[harmonic transition-state theory on r²SCAN+rVV10//rev-vdW-DF2] bond cleavage in H2O* to yield OH* and H* on Rh(211) with an acetylacetonate adlayer of 1.7 ligands nm⁻², 1.78 nm² cell, acac: acetylacetonate (remark: the same calculation in rev-vdW-DF2 missed its lab check on clean surfaces' barriers; the slab's lower magnetic state isn't used): log10 of the forward rate coefficient in s⁻¹ at 200 °C = 4.5, log10 of the forward rate coefficient in s⁻¹ at 300 °C = 6.0, log10 of the forward rate coefficient in s⁻¹ at 400 °C = 7.0, lg(k_rev/s⁻¹) at 300 °C, site-normalised, unit coverages = 2.2
[HSE06 hybrid DFT] cubic InP in No. 216, In-on-P antisite defect (In_P), in its lowest form at each charge: isotropic elastic dipole in charge state +1 with the Fermi level at the VBM (positive for lattice expansion) = 9.1 eV
[LAK ΔSCF on r²SCAN geometries] amorphous In-Zn mixed oxide with a molar In-to-Zn ratio of 1:2, O atom (of a hydroxyl; neighbours Zn at 2.07 Å (which has 5 O), In at 2.25 Å (5 O), In at 2.26 Å (4 O); H at 0.993 Å; 0.99 Å from the defect) at interstitial H (charge -1; as a hydroxyl; nearest metals Zn at 2.4 Å, Zn at 2.4 Å, Zn at 2.4 Å, Zn at 2.4 Å and In at 2.5 Å) (remark: a learned potential made the glass; it may ionize in a larger cell; metals trap two of the electrons, and in HSE06 such forms are almost never as stable as charge +1; without the cell's charged background, about 0.2 eV higher per unit of positive charge): oxygen 1s core-level binding energy minus its mean value in the film without defects = 1.45 eV
[HSE06 hybrid DFT] monoclinic InGaZnO4 in No. 10, substitutional Ir impurity at the Ga site (Ir_Ga), Ga and Zn ordered in rows, charge 0, spin 1, about Cs symmetry, nucleus: Ir with 5 O at 2.02 to 2.10 Å, part of the defect and with the most spin (remark: transition-metal guests' couplings missed their lab check; much of the isotropic part may be the PAW potential's error; the PAW potential made test molecules' isotropic parts too large; the orbital term is left out, and may be large; the isotropic part lacks core polarization; in a test radical the isotropic part was over 25% off the all-electron value): isotropic ¹⁹³Ir hyperfine coupling a = -56.8 MHz
[rev-vdW-DF2] amorphous SiO2 with 4.1 OH per nm², band of the O-H stretch of hydrogen-bonded OH bonded to Si (the lower in wavenumber of 2 such; one mode per cell) at the reacting site before the step O-H* + Si(nPr)(OMe)3 → O-Si(OMe)3* + C3H8, 1.5 nm² cell (remark: such values missed their lab check in r2SCAN+rVV10; one small patch, and a learned potential made the glass): band position (harmonic approximation) = 3288 cm⁻¹
[RPBE//rev-vdW-DF2] the reaction Ti(N(CH3)2)4(g) + 2 SiH4(g) → TiSi2(s) + 2 HN(CH3)2(g) + 2 CH3NCH2(g) + 4 H2(g) (remark: this method missed its lab check, putting depositions too far uphill): electronic reaction energy ΔE_r = 1.73 eV, reaction free energy at 200 °C with each gas at 1 bar = -1.58 eV, reaction free energy at 300 °C with each gas at 1 bar = -2.21 eV, reaction free energy at 400 °C with each gas at 1 bar = -2.85 eV
[LAK ΔSCF on r²SCAN geometries] amorphous In-Ga oxide (In:Ga = 2:1), O atom (neighbours In at 2.08 Å (which has 5 O), In at 2.13 Å (6 O), In at 2.27 Å (6 O), In at 2.47 Å (7 O)), defect-free, quenched sample 8 (remark: not checked against measurements; a learned potential made the glass): oxygen 1s core-level binding energy minus its mean value in the film without defects = -0.13 eV
[r2SCAN meta-GGA] amorphous In-Ga-Zn-O (In:Ga:Zn = 2:1:3), O atom (bonded to 3 In and 1 Zn; 2.68 Å from the defect) at interstitial H (charge +1; as a hydroxyl; nearest metals Ga at 2.5 Å, In at 2.5 Å, Ga at 2.8 Å, Zn at 2.9 Å and In at 2.9 Å) (remark: such values missed their lab check; a learned potential made the glass): electric quadrupole coupling constant C_Q of the O-17 nucleus = 2.21 MHz, electric field gradient asymmetry parameter = 0.49
[CCSD(T)//ωB97X-D3(BJ)] protonolysis reaction WOCl2I2(g) + HI(g) → WOClI3(g) + HCl(g) (remark: the same calculation in ωB97M-V missed its lab check on transition metals' reaction enthalpies): molar reaction enthalpy Δ_rH at T = 298 K = 1.8 kJ/mol
[r²SCAN on r²SCAN+rVV10 geometries] bare Ir(111), Cl atom (bonded to W) of intact adsorbed WCl5, coverage 0.98 per nm² (remark: a charge-transfer final state, so the main line may lie higher): Bader charge of Cl with the core hole (hole charge included) = 0.04 e, extra electrons in the adsorbate's Bader volumes with the core hole relative to the ground state (overestimate of charge transfer) = 0.89
[HSE06 hybrid DFT] HfZrO4 in Pc, Co on Hf's site, polar orthorhombic phase, Hf and Zr in alternate (001) planes, charge -2, spin 3/2, about C1 symmetry, nucleus: Zr with 7 O at 1.98 to 2.29 Å, 3.6 Å from the atom with the most spin (remark: hardly checked against measurements for such a metal; the isotropic part is numerically unsure by about 3 MHz; the isotropic part lacks core polarization): isotropic component of the ⁹¹Zr hyperfine tensor = -0.55 MHz
[r²SCAN+rVV10//rev-vdW-DF2] SiH2CH3 adsorbed on Si-terminated MnP-type RhSi(011) (axes b < a < c) precovered with 4.4 PF3 per nm², 1.58 nm² cell (remark: the same calculation in rev-vdW-DF2 missed its lab check on clean surfaces): formation energy relative to CH4(g), SiH4(g) and H2(g) = -0.44 eV, shift in adsorption energy vs. the clean surface (positive if weaker) = 0.70 eV
[rev-vdW-DF2] H-terminated Ge(111) (one H per surface Ge atom), ordered monolayer of the alkene C6H12 (Ge-H* + R-CH=CH2 → Ge-CH2CH2R*, R = butyl), 4.81 molecules per nm², 2 per cell (remark: this kind of calculation missed its lab check): monolayer thickness d between the uppermost atoms of the uncoated substrate and of the molecules, neglecting H = 7.1 angstrom
[HSE06 hybrid DFT] monoclinic ordered Sc0.125Al0.875N in No. 8, substitutional Pd impurity at the Al site (Pd_Al), an ordered alloy, on the 2a site with 4 N neighbours at a mean 1.91 Å: upper limit of the stable charge-state range = 2 e, lowest stable charge state = -3 e
[PW6B95-D3(BJ)//ωB97X-D3(BJ)] the gas-phase protolysis RuH(O)F3 + H2 → RuH2(O)F2 + HF (remark: the same calculation in ωB97M-V missed its lab check on activation energies; a species has a lower, rearranged form): enthalpy barrier at 298 K with respect to the free reactants on the singlet potential energy surface = 105.5 kJ/mol
[HSE06 hybrid DFT] orthorhombic HfO2 in No. 29, substitutional C impurity at the O site (C_O), on the O site with 3 Hf neighbours at a mean 2.10 Å, net spin 0 μB at charge 0 and 1 μB at charge -1, in a metastable form at charge -1 (remark: a lower electronic state was found; from an extrapolated curve; such values missed their lab check): Franck–Condon relaxation energy in charge state -1 after a vertical transition from charge state 0 = 3.37 eV
[r2SCAN meta-GGA] cubic Y2O3 in No. 206, substitutional Al impurity at the Y site adjacent to a substitutional Ge impurity at the Y site (Al_Y–Ge_Y), charge -1, C1 symmetry, local vibrational mode: the highest of 3 found about its light atoms, mainly a stretch of O-Al (remark: its lab check passed, but had no case like this): Δω_harm (¹⁶O → ¹⁸O at an O site 1.80 Å from the defect Al) = -14.3 cm⁻¹
[one-shot HSE06 on r²SCAN+rVV10 orbitals and geometries] free-standing wurtzite (P6_3mc) GaN(10-10) slab with 6 cation layers, 2×1 cell, bare, doped with 1 In for Ga per 33 Å² cell, dopants in the outermost cation layer (remark: not checked against measurements; the k-mesh can miss a band edge): vacuum level on the side nearer the dopants minus the valence band edge energy = 5.95 eV, ionization potential on the side away from the dopants = 6.46 eV, dopant-side electron affinity = 3.65 eV, E_vac − E_CBM at the far surface = 4.16 eV, theoretical energy band gap (counting any surface states) = 2.30 eV
[rev-vdW-DF2 with HSE06 band edges] monoclinic ordered In0.125Al0.875N in No. 8, substitutional Sc impurity at the In site (Sc_In), an ordered alloy, with the pure elements as reservoirs (remark: not checked against measurements): defect formation energy at mid-gap = -3.60 eV, most stable charge state with the Fermi level at midgap = 0.00 e
[HSE06-D3(BJ) on r²SCAN+rVV10 geometries] parallel bilayer of GaSe-type AlSe in AbbA BccB stacking, sites lettered from the bottom, anions in capitals (remark: not checked against measurements): dipole potential step (upper vacuum relative to lower vacuum) = 1.6 mV
[r²SCAN ΔSCF on r²SCAN+rVV10 geometries] bare anatase TiO2(101), C atom (bonded to 2 O and C) of intact adsorbed EtCOOH, coverage 0.86 per nm² (remark: less sure, as electrons probably drifted into a level that the hole pulls down): C 1s core ionization energy (relative to the vacuum level of the surface with no adsorbate, calibrated using one experimental peak) = 294.74 eV
[LAK on r²SCAN geometries] amorphous In-Ga-Zn oxide (In:Ga:Zn = 5:1:3), In atom (bonded to 6 O at 2.18 to 2.36 Å), defect-free, quenched sample 6 (remark: such values missed their lab check, which had only other elements; a learned potential made the glass): quadrupole coupling constant C_Q of ¹¹⁵In = -169 MHz
[ωB97X-D3(BJ)] transition state of the gas-phase protolysis NiCl2 + HN(CH3)2 → Ni(N(CH3)2)Cl + HCl, triplet path: absolute frequency of the imaginary mode = 226 cm⁻¹, Σq_Hirshfeld (atoms of reactant 1) = -0.08 e, excess of spin-up over spin-down electrons on the first reactant's atoms = 1.68
[r²SCAN+rVV10//rev-vdW-DF2] CH3C(O)CHC(CH2)O adsorbed on Si-terminated IrSi(011) (axes b < a < c) precovered with 2.5 OH per nm², 1.57 nm² cell (remark: the same calculation in rev-vdW-DF2 missed its lab check on clean surfaces): formation energy relative to CH4(g), H2O(g) and H2(g) = 3.87 eV, shift in adsorption energy vs. the clean surface (positive if weaker) = 0.13 eV